Calculated properties

Q: What does r²SCAN give for Ta$_2$Nb$_2$VC$_5$ in #160?
A: The V/N is 11 Å³ per atom.

Q: What does r²SCAN give for NiMn$_2$NbO$_6$ in #1?
A: The V/N is 11 Å³ per atom.

Task: estimate the HSE06 result for Tl$_2$SeCl$_4$Br$_2$ in #139 (+1.5% biaxial strain in the (001) plane).
Answer: V/N 30 Å³ per atom

Q: What does r²SCAN give for LiY2Cu2 in P4/mbm (at 4 GPa)?
A: The V/N is 20 Å³ per atom.

Task: estimate the r²SCAN result for LiCaFeO$_3$ in #5.
Answer: V/N 11 Å³ per atom

Task: estimate the HSE12s+SOC result for CoAu$_3$Sn$_4$ in #164 (remark: doubtful: the run may have ended in a false, metastable or unconverged electronic or spin state).
Answer: V/N 22 Å³ per atom

Task: estimate the r²SCAN+rVV10 result for Mn$_2$Cl$_2$BrI in #160 (+0.5% uniaxial strain along [0001]).
Answer: V/N 26 Å³ per atom

Q: What does r²SCAN give for MgTiAg$_4$ in #65 (-1.5% uniaxial strain along [100])?
A: The V/N is 17 Å³ per atom.